Q: What does dielectric-dependent r2SCAN hybrid on r2SCAN geometries give for substitutional As on the Si site at the Lomer dislocation core in silicon (Si) in Fd-3m, No. 227 (Burgers vector 1/2⟨110⟩, line along ⟨110⟩, glide plane (001), core structure: 5/7 ring, one defect per 15.4 Å of line) (remark: the same calculation in r2SCAN missed its lab check; the crystal between the cell's cores is strongly sheared)?
A: The binding energy to the dislocation (positive if they attract, charge +1) is 0.33 eV.